r²SCAN+SOC predicts that Zn substituting for Al (next to 2 N) in Al3NP2 (space group Imm2) (1 in 27) has a substitutional energy of 1.5 eV.